First-principles data

Crystal; Symmetry; Theory; Average volume per atom [Å³ per atom]
Mn3FeCo4; I4/mmm; MACE-MPA-0 (machine-learned potential); 11